DFT results

compound; space group; case; functional; volume [Å³/atom]
cubic N1 Ti4; Pm-3m, no. 221; -; r²SCAN; 14.4
rhombohedral Pb1 Rh3 Se2 Tl1; R-3m, no. 166; -; r2SCAN+rVV10; 19.5
monoclinic Mg1 N5 O2 P3 Sr1; P21/c, no. 14; -; r²SCAN; 11.8
tetragonal Nb4 Sn3; I4/mmm, no. 139; -; r²SCAN; 19.6
Zn35NbO36; Cm; -; r²SCAN; 12.0
rhombohedral Mg1 O12 S3 Sn1; R3, no. 146; treated as non-magnetic; r2SCANh; 13.3
Tl2MgF8; C2/m; -; r2SCAN+rVV10; 12.8
tetragonal O16 S15 Se1 Zn32; I-4, no. 82; -; r2SCANh; 15.2